Computed values

At the SevenNet-l3i5 (machine-learned potential) level, Sc$_{2}$S$_{3}$ (Fddd) (+1.6% uniaxial strain along [001]) shows a strain energy E$_{s}$ of 1.585 meV atom⁻¹ and an axial stress under uniaxial loading (tensile positive) of 1.470 GPa. At the PBEsol level, Pb$_{2}$Sn$_{2}$S$_{3}$Te (Pmm2) (-1.2% uniaxial strain along [100]) shows a strain energy E$_{s}$ of 0.721 meV atom⁻¹ and an axial stress under uniaxial loading (tensile positive) of -0.699 GPa. At the PET-MAD-S 1.6 (machine-learned potential) level, MgHfN2 (P3m1) (-1.5% biaxial strain in the (11-20) plane, other dimensions held) shows a strain energy E$_{s}$ of 7.789 meV atom⁻¹ and an average in-plane stress (tensile positive) of -6.956 GPa. At the GFN1-xTB (tight binding) level, Bi$_{3}$SbSeTe$_{5}$ (Pm) (-0.5% biaxial strain in the (001) plane) shows a strain energy E$_{s}$ of 0.293 meV atom⁻¹ and an average in-plane stress (tensile positive) of -0.312 GPa. According to PET-MAD-S 1.6 (machine-learned potential), ZrO2 (Pca21) (+3% biaxial strain in the (010) plane, other dimensions held) has a strain energy E$_{s}$ of 24.19 meV atom⁻¹ and an average in-plane stress (tensile positive) of 9.671 GPa. At the r2SCAN level, PbSn2Mg2Te5 (I4mm) (+3% uniaxial strain along [110], other dimensions held) shows a strain energy E$_{s}$ of 8.139 meV atom⁻¹ and an axial stress under uniaxial loading (tensile positive) of 2.662 GPa. According to MACE-MPA-0 (machine-learned potential), CaCoF$_{5}$ (C2/m) (-1% biaxial strain in the (001) plane) has a strain energy E$_{s}$ of 1.582 meV atom⁻¹ and an average in-plane stress (tensile positive) of -1.685 GPa. At the SevenNet-0 (machine-learned potential) level, B20-type MnGe (+2% biaxial strain in the (111) plane) shows a strain energy E$_{s}$ of 5.560 meV atom⁻¹ and an average in-plane stress (tensile positive) of 3.219 GPa. At the r2SCAN level, In$_{3}$Ga$_{2}$BSb$_{6}$ (P3m1) (+2% biaxial strain in the (11-20) plane) shows a strain energy E$_{s}$ of 7.193 meV atom⁻¹ and an average in-plane stress (tensile positive) of 1.914 GPa. According to r2SCAN, NbW$_{5}$Mo (Fmm2) (+2.25% biaxial strain in the (001) plane, other dimensions held) (remark: doubtful) has a strain energy E$_{s}$ of 31.89 meV atom⁻¹. At the PBEsol level, TiAu$_{2}$ (I4/mmm) (+1.5% biaxial strain in the (110) plane) (remark: doubtful) shows a strain energy E$_{s}$ of 7.696 meV atom⁻¹. At the PBEsol level, karrooite (MgTi$_{2}$O$_{5}$) (+5.4% shear strain between [010] and [100]) shows a strain energy E$_{s}$ of 5.276 meV atom⁻¹ and a shearing stress of 2.772 GPa. At the EAM (force field) level, Mg$_{2}$PdAl (P4/mmm) (-1.2% uniaxial strain along [100]) shows a strain energy E$_{s}$ of 0.041 meV atom⁻¹ and an axial stress under uniaxial loading (tensile positive) of -0.058 GPa. According to r2SCAN, thortveitite-type In$_{2}$Ge$_{2}$O$_{7}$ (C2/m) (-3.6% biaxial strain in the (100) plane, other dimensions held) has a strain energy E$_{s}$ of 36.48 meV atom⁻¹ and an average in-plane stress (tensile positive) of -12.69 GPa. At the SevenNet-0+D3(BJ) (machine-learned potential) level, CaY2ZrO6 (R3) (+4.5% shear strain between [0001] and [11-20]) shows a strain energy E$_{s}$ of 5.119 meV atom⁻¹ and a shearing stress of 2.569 GPa. According to r2SCAN, AgInSe$_{2}$ (P4$_{2}$/m) (-1% uniaxial strain along [100]) has a strain energy E$_{s}$ of 0.135 meV atom⁻¹ and an axial stress under uniaxial loading (tensile positive) of -0.097 GPa. According to MACE-MPA-0 (machine-learned potential), Ag5BiO5 (C2/m) (+0.8% biaxial strain in the (001) plane) has a strain energy E$_{s}$ of 0.470 meV atom⁻¹ and an average in-plane stress (tensile positive) of 0.622 GPa. At the PET-MAD-S 1.6 (machine-learned potential) level, VWGe4 (C2/m) (-0.8% biaxial strain in the (100) plane) shows a strain energy E$_{s}$ of 2.028 meV atom⁻¹ and an average in-plane stress (tensile positive) of -2.773 GPa. At the r2SCAN level, Mn$_{2}$MoN (R3m) (+2% biaxial strain in the (11-20) plane, other dimensions held) (remark: doubtful) shows a strain energy E$_{s}$ of 10.18 meV atom⁻¹ and an average in-plane stress (tensile positive) of 7.045 GPa. According to PBEsol, 87R-SiC (+2.4% biaxial strain in the (11-20) plane) has a strain energy E$_{s}$ of 19.73 meV atom⁻¹ and an average in-plane stress (tensile positive) of 12.32 GPa. According to PET-OMat-S (machine-learned potential), La$_{2}$CoGa$_{8}$ (P4/mmm) (-2% uniaxial strain along [100]) has a strain energy E$_{s}$ of 2.852 meV atom⁻¹ and an axial stress under uniaxial loading (tensile positive) of -2.301 GPa. At the MACE-MPA-0+D3(BJ) (machine-learned potential) level, AsSe (P2$_{1}$/c) (-1% uniaxial strain along [010]) shows a strain energy E$_{s}$ of 0.171 meV atom⁻¹ and an axial stress under uniaxial loading (tensile positive) of -0.207 GPa. At the PET-OMat-S (machine-learned potential) level, AgCuAu$_{3}$Sn$_{3}$ (P3m1) (+3% biaxial strain in the (10-10) plane) shows a strain energy E$_{s}$ of 8.087 meV atom⁻¹ and an average in-plane stress (tensile positive) of 1.883 GPa. According to rev-vdW-DF2, HgCl2 (Pnma) (+4.5% biaxial strain in the (100) plane) has a strain energy E$_{s}$ of 6.799 meV atom⁻¹. At the PBEsol level, MgSiO$_{3}$ post-perovskite (+2.4% uniaxial strain along [100]) shows a strain energy E$_{s}$ of 7.720 meV atom⁻¹ and an axial stress under uniaxial loading (tensile positive) of 12.76 GPa. According to PBEsol, zeta-FeZn$_{13}$ (-1.2% biaxial strain in the (001) plane) (remark: doubtful) has a strain energy E$_{s}$ of 2.428 meV atom⁻¹. At the r2SCAN+rVV10 level, Cu$_{2}$CrSe$_{4}$ (I-42m) (+2% uniaxial strain along [001]) shows a strain energy E$_{s}$ of 0.702 meV atom⁻¹ and an axial stress under uniaxial loading (tensile positive) of 0.575 GPa. According to r2SCAN, Sc$_{3}$GaAl$_{4}$N$_{8}$ (Cm) (-2% biaxial strain in the (010) plane) has a strain energy E$_{s}$ of 8.846 meV atom⁻¹ and an average in-plane stress (tensile positive) of -5.621 GPa. According to HSE06, Mg$_{3}$Pd$_{4}$Ga$_{2}$ (P-3m1) (-1.2% biaxial strain in the (0001) plane) (remark: doubtful) has a strain energy E$_{s}$ of 3.164 meV atom⁻¹. According to MACE-MPA-0 (machine-learned potential), MnPd$_{5}$Si (P4/mmm) (+1.2% biaxial strain in the (001) plane) has a strain energy E$_{s}$ of 2.976 meV atom⁻¹ and an average in-plane stress (tensile positive) of 2.516 GPa. According to PET-OMat-S (machine-learned potential), Hf$_{8}$NiCo$_{3}$ (P4/mmm) (+1.5% biaxial strain in the (001) plane) has a strain energy E$_{s}$ of 4.269 meV atom⁻¹ and an average in-plane stress (tensile positive) of 2.629 GPa. At the PBEsol level, RbCdSbCl$_{6}$ (P312) (+2.4% biaxial strain in the (0001) plane, other dimensions held) shows a strain energy E$_{s}$ of 4.295 meV atom⁻¹ and an average in-plane stress (tensile positive) of 0.997 GPa.